Relaxed structures from a DFT study of As on Ga's site next to C on As's site in GaAs (F-43m)

They can include metastable forms and reference structures, such as a clean host or a free molecule. Learned potentials proposed many of the starting structures, and made any amorphous part.

A periodic cell (As128CGa127, charge +1), relaxed in r2SCAN:
256
Lattice="-11.3357 11.3357 11.3357 11.3357 -11.3357 11.3357 11.3357 11.3357 -11.3357" pbc="T T T"
As 9.911 9.913 -7.078
Ga 8.491 8.492 -5.658
Ga 14.16 8.502 -5.668
Ga 11.325 11.326 -5.654
Ga 8.501 14.161 -5.668
As 15.584 7.083 -4.256
As 7.082 15.585 -4.256
As 9.916 7.081 -4.248
As 7.079 9.917 -4.248
As 12.75 9.917 -4.245
As 9.916 12.752 -4.245
Ga 8.496 5.662 -2.831
Ga 14.179 5.654 -2.836
Ga 5.661 8.497 -2.831
Ga 11.334 8.495 -2.828
Ga 8.494 11.335 -2.828
Ga 5.653 14.18 -2.836
As 7.089 1.416 -1.418
As 12.75 1.417 -1.419
As 4.214 4.215 -1.42
As 9.918 4.25 -1.417
As 15.606 4.225 -1.422
As 7.069 7.07 -1.415
As 12.759 7.075 -1.418
As 4.249 9.919 -1.417
As 9.915 9.916 -1.414
As 7.074 12.76 -1.418
As 4.224 15.607 -1.422
Ga 19.799 2.832 -0.058
Ga 2.831 19.8 -0.058
Ga 11.334 0.004 0.004
Ga 17.007 0.004 0.005
Ga 2.808 2.809 0.044
Ga 8.505 2.834 0.004
Ga 14.166 2.833 -0.001
Ga 5.648 5.649 0.008
Ga 11.334 5.668 0.002
Ga 17.004 5.659 -0.007
Ga 2.833 8.506 0.004
Ga 8.493 8.494 0.003
Ga 14.17 8.497 0
Ga 0.002 11.335 0.004
Ga 5.666 11.335 0.002
Ga 2.832 14.168 -0.001
Ga 8.496 14.171 0
Ga 0.003 17.008 0.005
Ga 5.658 17.005 -0.006
As 7.089 -1.419 1.417
As 12.75 -1.42 1.418
As 4.263 1.412 1.412
As 9.922 1.428 1.428
As 15.582 1.414 1.415
As 21.232 1.357 1.357
As 18.428 4.236 1.418
As 1.41 4.264 1.412
As 7.086 4.252 1.421
As 12.751 4.252 1.419
As 4.251 7.087 1.421
As 9.917 7.085 1.418
As 15.587 7.077 1.418
As 1.427 9.923 1.428
As 7.084 9.918 1.418
As 12.752 9.916 1.416
As 4.251 12.752 1.419
As 9.915 12.753 1.416
As 1.413 15.583 1.415
As 7.076 15.588 1.419
As 4.235 18.429 1.418
As 1.356 21.233 1.357
Ga 19.799 -0.058 2.833
Ga 2.808 0.044 2.809
Ga 8.505 0.004 2.835
Ga 14.166 -0.002 2.833
Ga 0.043 2.809 2.809
Ga 5.675 2.843 2.843
Ga 16.994 2.829 2.83
Ga 2.842 5.676 2.843
Ga 8.504 5.675 2.845
Ga 14.164 5.668 2.838
Ga 0.003 8.506 2.835
Ga 5.674 8.505 2.845
Ga 11.329 8.508 2.837
Ga 8.507 11.33 2.837
Ga -0.003 14.168 2.833
Ga 5.667 14.165 2.838
Ga 2.828 16.995 2.83
Ga -0.06 19.8 2.833
Ga 11.334 2.855 2.855
Ga 2.854 11.335 2.855
As 4.214 -1.421 4.215
As 15.606 -1.423 4.226
As 18.428 1.417 4.237
As -1.422 4.215 4.215
As -1.424 15.607 4.225
As 1.416 18.429 4.237
As 9.918 -1.417 4.25
As 1.41 1.411 4.264
As 7.086 1.42 4.252
As 12.751 1.419 4.253
As 15.584 4.25 4.25
As 4.253 4.254 4.255
As 9.922 4.286 4.286
As 1.419 7.087 4.252
As 7.091 7.092 4.263
As 12.743 7.088 4.255
As -1.418 9.919 4.25
As 4.284 9.924 4.286
As 9.917 9.918 4.262
As 7.087 12.744 4.256
As 1.418 12.752 4.253
As 4.249 15.585 4.25
Ga 5.648 0.007 5.649
Ga 0.006 5.649 5.649
Ga 8.496 -2.831 5.663
Ga 14.179 -2.836 5.655
Ga 11.334 0.002 5.668
Ga 17.004 -0.007 5.66
Ga 2.842 2.843 5.677
Ga 8.503 2.845 5.675
Ga 14.164 2.838 5.669
Ga 5.674 5.675 5.675
Ga 11.331 5.725 5.726
Ga 16.998 5.666 5.666
Ga -2.832 8.497 5.663
Ga 2.844 8.505 5.675
Ga 8.503 8.504 5.695
Ga 14.13 8.496 5.699
Ga 0 11.335 5.668
Ga 5.724 11.332 5.726
Ga 8.495 14.131 5.699
Ga -2.837 14.18 5.654
Ga 2.837 14.165 5.669
Ga -0.008 17.005 5.66
Ga 5.665 16.999 5.667
As 15.584 -4.256 7.084
As 9.916 -4.248 7.081
As 7.069 -1.415 7.07
As 12.759 -1.418 7.075
As 4.251 1.42 7.088
As 9.917 1.418 7.085
As 15.587 1.418 7.077
As 1.419 4.252 7.088
As 7.091 4.262 7.092
As 12.743 4.255 7.089
As -1.416 7.07 7.07
As 4.261 7.092 7.092
As 15.578 7.086 7.086
As -4.249 9.917 7.081
As 1.417 9.918 7.085
As 12.678 9.897 7.133
As 4.254 12.744 7.089
As 9.896 12.679 7.133
As -1.419 12.76 7.075
As -4.257 15.585 7.084
As 1.417 15.588 7.077
As 7.085 15.579 7.086
As 9.929 7.174 7.175
As 7.173 9.93 7.175
Ga 8.491 -5.659 8.493
Ga 14.16 -5.668 8.503
Ga 5.661 -2.831 8.497
Ga 11.334 -2.828 8.495
Ga 2.833 0.004 8.507
Ga 8.493 0.002 8.494
Ga 14.17 -0.001 8.498
Ga 0.003 2.834 8.507
Ga 5.674 2.845 8.505
Ga 11.329 2.836 8.508
Ga -2.832 5.662 8.497
Ga 2.843 5.675 8.505
Ga 8.503 5.695 8.504
Ga 14.13 5.698 8.496
Ga -5.66 8.492 8.493
Ga 0.001 8.494 8.494
Ga 5.694 8.504 8.504
Ga -2.829 11.335 8.495
Ga 2.835 11.33 8.508
Ga 5.697 14.131 8.496
Ga -5.669 14.161 8.503
Ga -0.002 14.171 8.498
Ga 11.151 8.729 8.73
Ga 8.728 11.152 8.729
As 9.912 -7.078 9.913
As 7.08 -4.248 9.917
As 12.751 -4.245 9.918
As 4.249 -1.417 9.919
As 9.915 -1.414 9.916
As 1.427 1.428 9.923
As 7.084 1.418 9.919
As 12.752 1.415 9.917
As -1.418 4.25 9.92
As 4.284 4.285 9.924
As 9.917 4.261 9.918
As -4.249 7.081 9.917
As 1.417 7.085 9.919
As 12.678 7.133 9.898
As 7.173 7.174 9.931
As -7.079 9.913 9.913
As -1.416 9.916 9.916
As 4.26 9.918 9.918
As 7.132 12.679 9.898
C 9.964 9.965 9.966
As 11.126 11.127 11.127
Ga 8.728 8.729 11.153
Ga 11.325 -5.654 11.326
Ga 8.494 -2.828 11.335
Ga 0.002 0.004 11.336
Ga 5.666 0.002 11.336
Ga 8.507 2.836 11.33
Ga 2.854 2.855 11.335
Ga 0 5.668 11.336
Ga 5.724 5.725 11.332
Ga -2.829 8.495 11.336
Ga 2.835 8.508 11.33
Ga -5.655 11.326 11.326
As 7.087 4.255 12.744
As 4.254 7.088 12.745
As 9.896 7.133 12.679
As 7.131 9.897 12.679
As 9.916 -4.245 12.752
As 7.074 -1.418 12.76
As 4.251 1.419 12.753
As 9.915 1.415 12.753
As 1.417 4.252 12.753
As -1.419 7.075 12.76
Ga 8.495 5.698 14.132
Ga 5.697 8.496 14.132
Ga 8.501 -5.668 14.162
Ga 5.653 -2.836 14.18
Ga 2.832 -0.002 14.168
Ga 8.496 -0.001 14.171
Ga -0.003 2.833 14.168
Ga 5.667 2.838 14.165
Ga -2.837 5.654 14.18
Ga 2.836 5.668 14.166
Ga -5.669 8.502 14.162
Ga -0.002 8.497 14.171
As 7.082 -4.256 15.585
As 4.224 -1.423 15.608
As 1.413 1.414 15.584
As 7.076 1.418 15.588
As -1.424 4.225 15.608
As 4.249 4.25 15.586
As -4.257 7.083 15.585
As 1.417 7.077 15.588
As 7.085 7.086 15.58
Ga 0.003 0.004 17.009
Ga 5.658 -0.007 17.005
Ga 2.828 2.829 16.995
Ga -0.008 5.659 17.005
Ga 5.665 5.666 17
As 4.235 1.417 18.43
As 1.416 4.236 18.43
Ga 2.831 -0.058 19.801
Ga -0.059 2.832 19.801
As 1.356 1.357 21.233

A periodic cell (As128CGa127, net moment 1 μB), relaxed in r2SCAN:
256
Lattice="-11.3357 11.3357 11.3357 11.3357 -11.3357 11.3357 11.3357 11.3357 -11.3357" pbc="T T T"
Ga 11.321 8.526 -8.525
Ga 8.525 11.321 -8.525
As 7.085 7.086 -7.086
As 12.755 7.105 -7.105
As 9.925 9.926 -7.084
As 7.105 12.755 -7.105
Ga 5.666 5.667 -5.667
Ga 11.334 5.679 -5.678
Ga 8.501 8.502 -5.669
Ga 5.678 11.334 -5.678
As 12.751 4.258 -4.257
As 9.917 7.086 -4.251
As 7.085 9.917 -4.251
As 4.257 12.752 -4.257
As 7.08 4.249 -4.249
As 4.248 7.081 -4.249
Ga 5.648 2.838 -2.838
Ga 11.334 2.837 -2.836
Ga 17.003 2.835 -2.834
Ga 2.838 5.648 -2.838
Ga 8.495 5.666 -2.833
Ga 14.169 5.67 -2.835
Ga 5.665 8.496 -2.833
Ga 11.334 8.502 -2.833
Ga 2.836 11.335 -2.836
Ga 8.502 11.334 -2.833
Ga 5.669 14.17 -2.835
Ga 2.834 17.004 -2.834
C 1.435 1.436 -1.436
As 7.071 1.418 -1.417
As 12.752 1.417 -1.416
As 18.426 1.42 -1.42
As 4.183 4.183 -1.412
As 9.917 4.251 -1.417
As 15.586 4.253 -1.417
As 1.417 7.072 -1.417
As 7.058 7.058 -1.413
As 12.752 7.086 -1.417
As 4.25 9.918 -1.417
As 9.91 9.91 -1.415
As 1.416 12.753 -1.416
As 7.085 12.753 -1.417
As 4.252 15.587 -1.417
As 1.42 18.426 -1.42
As 0.249 0.25 -0.249
Ga 2.626 2.626 -0.217
Ga 5.653 -0.004 0.005
Ga 11.335 -0.004 0.004
Ga 17.001 0.009 -0.008
Ga 8.496 2.828 -0.006
Ga 14.167 2.84 0.002
Ga 5.62 5.621 -0.007
Ga -0.005 5.653 0.005
Ga 11.334 5.668 0
Ga 2.827 8.496 -0.006
Ga 8.485 8.486 -0.001
Ga -0.004 11.336 0.004
Ga 5.667 11.334 0
Ga 11.331 11.332 0
Ga 2.839 14.168 0.002
Ga 0.008 17.001 -0.008
As 4.189 1.434 1.342
As 1.433 4.19 1.342
As 1.459 -1.395 1.395
As 7.083 -1.415 1.415
As 12.75 -1.425 1.426
As 18.419 -1.41 1.41
As 9.917 1.417 1.416
As 15.585 1.419 1.417
As -1.396 1.46 1.395
As 7.076 4.245 1.409
As 12.754 4.26 1.425
As -1.415 7.084 1.415
As 4.244 7.077 1.409
As 9.916 7.083 1.418
As 1.416 9.918 1.416
As 7.083 9.916 1.418
As -1.426 12.751 1.426
As 4.26 12.754 1.425
As 1.418 15.586 1.417
As -1.41 18.42 1.41
Ga 5.674 -2.833 2.834
Ga 17.004 -2.834 2.835
Ga 2.865 0.026 2.83
Ga 8.499 0 2.833
Ga 14.168 -0.002 2.834
Ga 5.626 2.83 2.789
Ga 11.335 2.834 2.832
Ga 17.004 2.837 2.831
Ga 0.026 2.866 2.83
Ga 2.83 5.627 2.789
Ga -2.834 5.675 2.834
Ga 8.494 5.664 2.828
Ga 14.168 5.685 2.848
Ga -0.001 8.5 2.833
Ga 5.663 8.495 2.828
Ga 11.335 8.503 2.836
Ga 2.834 11.335 2.832
Ga 8.502 11.335 2.836
Ga -0.002 14.169 2.834
Ga 5.684 14.169 2.848
Ga -2.835 17.005 2.835
Ga 2.836 17.005 2.831
Ga 11.337 -2.85 2.851
Ga -2.851 11.337 2.851
As 4.253 -1.417 4.249
As 1.42 1.42 4.245
As 7.06 1.421 4.225
As 4.245 4.246 4.241
As -1.417 4.254 4.249
As 9.916 4.252 4.247
As 1.42 7.061 4.225
As 7.082 7.083 4.247
As 4.251 9.916 4.247
As 7.088 -4.253 4.253
As 12.749 -4.277 4.278
As 9.918 -1.419 4.253
As 15.587 -1.418 4.25
As 12.752 1.417 4.25
As 15.588 4.255 4.252
As -4.253 7.089 4.253
As 12.756 7.111 4.275
As -1.42 9.918 4.253
As 9.92 9.921 4.252
As -4.278 12.749 4.278
As 1.417 12.753 4.25
As 7.111 12.757 4.275
As -1.419 15.587 4.25
As 4.254 15.588 4.252
Ga 5.675 -5.671 5.671
Ga 11.343 -5.715 5.715
Ga 2.836 -2.83 5.667
Ga 8.508 -2.841 5.672
Ga 14.169 -2.84 5.67
Ga 0.008 0.009 5.67
Ga 5.671 0.001 5.666
Ga 11.335 -0.001 5.668
Ga -2.831 2.837 5.667
Ga 2.834 2.835 5.668
Ga 8.487 2.833 5.652
Ga 14.171 2.834 5.666
Ga -5.671 5.676 5.671
Ga 0.001 5.672 5.666
Ga 5.664 5.665 5.66
Ga 11.336 5.67 5.664
Ga -2.841 8.508 5.672
Ga 2.833 8.488 5.652
Ga 8.502 8.502 5.662
Ga -5.715 11.343 5.715
Ga -0.002 11.336 5.668
Ga 5.669 11.337 5.664
Ga 11.331 11.331 5.683
Ga -2.84 14.169 5.67
Ga 2.833 14.171 5.666
As 7.095 -7.09 7.09
As 4.254 -4.252 7.083
As 9.927 -4.259 7.091
As 1.418 -1.416 7.086
As 7.089 -1.419 7.084
As 12.753 -1.418 7.085
As -1.417 1.419 7.086
As 4.252 1.417 7.085
As 9.91 1.419 7.076
As -4.252 4.255 7.083
As 1.417 4.253 7.085
As 7.083 4.253 7.081
As 12.752 4.251 7.083
As -7.09 7.095 7.09
As -1.42 7.089 7.084
As 4.252 7.084 7.081
As 9.918 7.087 7.082
As -4.259 9.928 7.091
As 1.418 9.911 7.076
As 7.086 9.919 7.082
As -1.419 12.753 7.085
As 4.251 12.753 7.083
As 12.747 -7.152 7.153
As -7.153 12.748 7.153
Ga 8.546 -5.709 8.506
Ga 5.684 -2.848 8.503
Ga 11.342 -2.839 8.508
Ga 2.839 -0.002 8.504
Ga 8.503 0 8.502
Ga -0.002 2.84 8.504
Ga 5.669 2.836 8.502
Ga 11.333 2.832 8.496
Ga -2.848 5.685 8.503
Ga 2.835 5.67 8.502
Ga 8.505 5.669 8.499
Ga -5.709 8.547 8.506
Ga -0.001 8.504 8.502
Ga 5.669 8.505 8.499
Ga 11.362 8.506 8.471
Ga -2.84 11.342 8.508
Ga 2.831 11.334 8.496
Ga 8.505 11.362 8.471
Ga 11.553 -8.709 8.709
Ga -8.71 11.553 8.709
As 9.994 -7.146 9.902
As 7.111 -4.275 9.915
As 4.26 -1.425 9.917
As 9.92 -1.418 9.919
As 1.416 1.417 9.919
As 7.085 1.417 9.919
As 9.919 4.25 9.917
As -1.425 4.26 9.917
As 4.257 4.258 9.92
As -4.276 7.111 9.915
As 1.416 7.086 9.919
As 7.105 7.105 9.917
As -1.418 9.92 9.919
As 4.249 9.92 9.917
As 9.941 9.941 9.876
As -7.146 9.994 9.902
Ga 8.505 -8.47 11.31
Ga 5.669 -5.664 11.335
Ga 2.834 -2.832 11.336
Ga 8.502 -2.836 11.337
Ga 5.667 0 11.337
Ga -2.832 2.835 11.336
Ga 2.836 2.837 11.337
Ga 8.502 2.833 11.338
Ga -5.664 5.67 11.335
Ga -0.001 5.668 11.337
Ga 5.678 5.679 11.337
Ga -8.471 8.506 11.31
Ga -2.837 8.503 11.337
Ga 2.833 8.502 11.338
Ga 8.525 8.526 11.35
As 7.086 -7.082 12.753
As 4.251 -4.246 12.755
As 1.416 -1.416 12.754
As 7.083 -1.417 12.755
As -1.416 1.417 12.754
As 4.25 1.417 12.754
As -4.247 4.252 12.755
As 1.417 4.251 12.754
As 7.085 4.252 12.754
As -7.082 7.087 12.753
As -1.418 7.083 12.755
As 4.251 7.086 12.754
Ga 5.663 -2.827 14.177
Ga 2.827 0.007 14.175
Ga 0.006 2.828 14.175
Ga 5.665 2.834 14.176
Ga -2.828 5.664 14.177
Ga 2.833 5.666 14.176
As 4.244 -1.408 15.595
As 1.417 1.418 15.6
As -1.409 4.245 15.595
As 4.248 4.249 15.591
Ga 2.83 -2.789 17.045
Ga -2.789 2.83 17.045
Ga 2.838 2.838 17.023
As 1.433 -1.342 18.482
As -1.342 1.434 18.482

A periodic cell (As128CGa127, charge -1), relaxed in r2SCAN:
256
Lattice="-11.3357 11.3357 11.3357 11.3357 -11.3357 11.3357 11.3357 11.3357 -11.3357" pbc="T T T"
As 9.909 9.91 -7.099
Ga 5.674 5.676 -5.675
Ga 8.494 8.495 -5.677
Ga 14.152 8.499 -5.687
Ga 11.328 11.329 -5.68
Ga 8.498 14.153 -5.687
As 9.918 7.084 -4.255
As 15.577 7.087 -4.26
As 7.082 9.919 -4.255
As 12.748 9.918 -4.257
As 9.916 12.749 -4.257
As 7.086 15.578 -4.26
As 12.76 4.248 -4.247
As 4.247 12.761 -4.247
Ga 5.668 2.835 -2.836
Ga 17.01 2.826 -2.828
Ga 2.834 5.669 -2.836
Ga 8.506 5.664 -2.835
Ga 14.173 5.666 -2.832
Ga 5.663 8.507 -2.835
Ga 11.333 8.501 -2.837
Ga 8.5 11.334 -2.837
Ga 5.665 14.175 -2.832
As 7.085 1.418 -1.417
As 4.245 4.246 -1.417
As 9.927 4.243 -1.419
As 15.589 4.248 -1.415
As 1.417 7.086 -1.417
As 7.08 7.081 -1.42
As 12.752 7.085 -1.418
As 4.242 9.929 -1.419
As 9.915 9.917 -1.418
As 7.084 12.754 -1.417
As 4.247 15.59 -1.415
Ga 5.666 0.001 0.001
Ga 11.333 0.007 0.004
Ga 2.823 2.824 -0.002
Ga 8.499 2.839 0.002
Ga 14.17 2.828 0.002
Ga 19.83 2.826 -0.008
Ga -0.001 5.667 0.001
Ga 5.663 5.664 0
Ga 11.335 5.667 0.001
Ga 16.999 5.668 0.004
Ga 2.838 8.5 0.002
Ga 8.498 8.499 -0.001
Ga 0.006 11.335 0.004
Ga 5.666 11.336 0.001
Ga 2.827 14.171 0.002
Ga 5.667 17 0.004
Ga 2.825 19.832 -0.008
As 7.086 -1.407 1.426
As 12.747 -1.407 1.416
As 4.248 1.416 1.419
As 9.914 1.426 1.42
As 15.588 1.412 1.415
As 21.246 1.406 1.408
As 1.415 4.249 1.419
As 12.75 4.25 1.42
As 18.417 4.248 1.414
As 7.082 4.254 1.42
As -1.408 7.087 1.426
As 4.253 7.083 1.42
As 9.917 7.085 1.418
As 15.58 7.086 1.422
As 1.424 9.916 1.42
As 7.084 9.918 1.418
As -1.409 12.749 1.416
As 4.248 12.751 1.42
As 1.411 15.589 1.415
As 7.084 15.582 1.423
As 4.247 18.419 1.414
As 1.405 21.247 1.408
Ga 11.338 -2.828 2.835
Ga 17 -2.813 2.823
Ga 19.824 -0.051 2.781
Ga 2.824 -0.007 2.826
Ga 14.166 0.004 2.836
Ga -0.008 2.825 2.826
Ga 5.665 2.836 2.84
Ga 11.327 2.842 2.844
Ga 17.001 2.828 2.833
Ga 2.834 5.666 2.84
Ga 8.495 5.676 2.842
Ga 14.159 5.67 2.844
Ga 5.675 8.496 2.843
Ga 11.337 8.504 2.835
Ga -2.829 11.339 2.835
Ga 2.841 11.329 2.844
Ga 8.503 11.339 2.835
Ga 0.003 14.168 2.836
Ga 5.669 14.16 2.844
Ga -2.814 17.002 2.822
Ga 2.827 17.002 2.833
Ga -0.052 19.826 2.781
Ga 8.498 0.02 2.851
Ga 0.019 8.499 2.851
As 4.247 -1.421 4.243
As 1.413 1.414 4.245
As 18.422 1.389 4.223
As -1.422 4.248 4.243
As 9.922 9.923 4.247
As 1.388 18.423 4.223
As 7.084 -4.25 4.25
As 9.916 -1.41 4.255
As 15.586 -1.407 4.256
As 7.087 1.446 4.279
As 12.748 1.423 4.255
As 15.583 4.25 4.253
As 4.252 4.254 4.257
As 9.91 4.26 4.262
As -4.251 7.085 4.25
As 1.444 7.088 4.279
As 7.085 7.087 4.267
As 12.735 7.083 4.268
As -1.412 9.918 4.255
As 4.259 9.911 4.262
As 1.422 12.749 4.255
As 7.082 12.736 4.268
As -1.409 15.588 4.256
As 4.248 15.584 4.253
Ga 5.666 -5.668 5.668
Ga 11.336 -5.662 5.667
Ga 8.5 -2.83 5.67
Ga 14.167 -2.828 5.665
Ga 5.663 -0.001 5.661
Ga 11.328 0.013 5.675
Ga 16.999 0.008 5.67
Ga 2.831 2.832 5.664
Ga 14.159 2.842 5.675
Ga 8.488 2.887 5.72
Ga -5.67 5.668 5.668
Ga -0.002 5.664 5.661
Ga 5.664 5.665 5.692
Ga 11.301 5.679 5.702
Ga -2.832 8.501 5.67
Ga 2.886 8.489 5.72
Ga 8.513 8.514 5.68
Ga -5.664 11.338 5.666
Ga 0.011 11.329 5.675
Ga 5.678 11.302 5.702
Ga -2.829 14.169 5.665
Ga 2.841 14.16 5.675
Ga 0.006 17 5.669
As 7.084 -7.085 7.086
As 12.754 -7.083 7.082
As 9.916 -4.25 7.087
As 15.586 -4.248 7.082
As 7.082 -1.413 7.085
As 12.748 -1.41 7.086
As 4.251 1.412 7.075
As 9.909 1.431 7.094
As 1.411 4.252 7.075
As 12.741 4.26 7.093
As -7.086 7.085 7.085
As -1.414 7.084 7.085
As 9.875 7.088 7.128
As -4.251 9.918 7.087
As 1.43 9.91 7.094
As 7.087 9.876 7.128
As -1.412 12.749 7.086
As 4.259 12.742 7.093
As -4.249 15.587 7.082
As 7.098 4.33 7.159
As 4.329 7.099 7.159
Ga 11.337 -8.502 8.5
Ga 8.498 -5.667 8.505
Ga 5.663 -2.832 8.497
Ga 11.333 -2.83 8.503
Ga 2.832 0.003 8.496
Ga 8.494 0.01 8.509
Ga 14.152 0.02 8.505
Ga 0.002 2.833 8.496
Ga 5.663 2.845 8.481
Ga 11.284 2.887 8.514
Ga -2.833 5.664 8.497
Ga 2.845 5.664 8.482
Ga 14.161 5.676 8.508
Ga -5.668 8.5 8.504
Ga 0.009 8.495 8.509
Ga 11.323 8.514 8.49
Ga -2.832 11.334 8.503
Ga 2.886 11.284 8.515
Ga 8.513 11.324 8.49
Ga 0.019 14.153 8.505
Ga 8.317 5.924 8.687
Ga 5.923 8.317 8.687
C 7.166 7.166 9.839
As 9.917 -7.085 9.919
As 7.08 -4.248 9.923
As 4.25 -1.413 9.917
As 9.918 -1.413 9.92
As 1.42 1.421 9.918
As 7.084 1.435 9.919
As 12.724 1.446 9.916
As -1.415 4.251 9.917
As 4.25 4.251 9.88
As 9.845 4.33 9.905
As -4.249 7.082 9.922
As 1.434 7.085 9.919
As 12.737 7.087 9.917
As 4.329 9.845 9.905
As -7.087 9.919 9.919
As -1.414 9.919 9.92
As 9.876 9.877 9.916
As 1.444 12.725 9.916
As 7.085 12.738 9.917
As 5.972 5.974 11.029
Ga 8.317 8.318 11.08
Ga 2.834 -2.831 11.335
Ga 8.506 -2.832 11.34
Ga 0 0.001 11.331
Ga 5.674 0.008 11.328
Ga -2.832 2.835 11.335
Ga 8.521 2.846 11.338
Ga 2.852 2.854 11.325
Ga 0.007 5.676 11.328
Ga 11.311 5.665 11.339
Ga -2.833 8.507 11.34
Ga 2.845 8.522 11.339
Ga 5.664 11.312 11.339
Ga 11.301 11.303 11.325
As 4.257 1.426 12.745
As 1.425 4.259 12.745
As 7.122 4.255 12.75
As 9.845 7.099 12.674
As 7.098 9.845 12.674
As 1.419 -1.413 12.752
As 7.086 -1.413 12.753
As -1.415 1.42 12.752
As -1.415 7.087 12.753
As 4.252 7.124 12.753
Ga 5.677 2.856 14.148
Ga 2.853 5.679 14.15
Ga 8.499 -5.669 14.165
Ga 5.668 -2.831 14.169
Ga 2.84 0.009 14.163
Ga 0.007 2.841 14.163
Ga -2.832 5.669 14.169
Ga -5.67 8.5 14.165
As 4.251 -1.413 15.584
As 1.421 1.423 15.581
As 7.085 1.423 15.581
As -1.415 4.252 15.584
As 4.258 4.259 15.578
As 1.42 7.086 15.582
As 7.084 7.085 15.57
Ga 2.833 -2.832 17.001
Ga 0.004 0.005 16.999
Ga -2.833 2.834 17.001
Ga 2.84 2.841 16.995
As 1.42 -1.413 18.417
As -1.414 1.421 18.417
As 4.251 1.42 18.417
Ga 2.833 0.003 19.836
As 1.4 1.401 21.257
